## a-InGaZnO (In:Ga:Zn = 4:2:3) with one O atom replaced by F, site mean
r2SCAN results
remark: a learned potential made the glass; not checked against measurements; some of the neutral vacancies are shallow in r2SCAN, and may ionise in a larger cell
Fermi level, counted upwards from the conduction band minimum, at which the ion takes two electrons and parts into a neutral O vacancy and a distant ion (charge +1): 0.83 eV